Computed values

Task: estimate the r²SCAN+rVV10 result for PdSn4 in Ccce.
Answer: ρ 8.13 g/cm^3, E_compound − E_competing phases 29 meV per atom, cohesive energy 3.85 eV per atom and density of states at the Fermi energy 0.31 per eV per atom